Calculated properties

| crystal | space group | system | theory | remark | result |
|---|---|---|---|---|---|
| thenardite-type cadmium orthosilicate(111) slab | - | Cd termination above O, from the bulk band edges | r²SCAN | - | electron affinity 3.45 eV |
| tetragonal tin monoxide | - | neutral O vacancy defect, O-rich chemical potentials | r2SCAN+rVV10 | - | unrelaxed formation energy 4.35 eV; change of net moment 0.0 μB |
| In₆IrO₁₂ | R3̄, rhombohedral | neutral Ir vacancy defect, Ir-rich chemical potentials | r²SCAN | - | formation energy 7.72 eV |
| GeSiS₃ | P2₁/c, monoclinic | S vacancy defect, 4e site (0.51, 0.74, 0.8) | r2SCAN+rVV10 with HSE06 band edges | further charges may be stable | zero phonon line (hole capture at charge -2) 2.12 eV; relaxation energy (hole capture at charge -2) 0.70 eV; mean phonon energy (hole capture at charge -2) 27 meV; classical barrier to nonradiative capture (hole capture at charge -2) 0.72 eV; emission peak if radiative (hole capture at charge -2) 1.42 eV; emission width at 300 K (hole capture at charge -2) 0.47 eV |
| HfSe3 | P21/m | (10-1) surface, ending in Se over 2 Se, from the bulk band edges | HSE | - | electron affinity 4.58 eV |
| In₂AlAs₃(116) slab | I4̄m2, tetragonal | In₂AlAs₃ termination above In₂AlAs₃ | r2SCAN+rVV10 | - | tensile surface stress averaged over directions 0.6 N/m |
| Ba4WN4Cl2 | P21/m | (100) surface, ending in Ba over N | r2SCAN+rVV10 | - | outer atoms move out from slab middle (Ba) -0.17 Å |
| K3PaSn2S6 | C2/m | Sn on K's site, site 4g at 0 0.32 0 | r2SCAN+rVV10 with HSE06 band edges | further charges may be stable | transition level above valence band (+1/0) 1.50 eV; transition level below conduction band (+1/0) 0.56 eV |